DFT results

crystal & case & method & computed band gap [eV] \\
\hline
HfSn$_{2}$S$_{5}$Se & atomically thin sheet, biaxially strained in plane by -1.2% & PBE0@PBE & 2.09 \\